At the r²SCAN level, the fcc Au bicrystal boundary of Σ3 asymmetric tilt type, (441)∥(225), tilt axis [1-10] shows a nearest-neighbour Au–Au spacing (minimum) of 2.79 Å.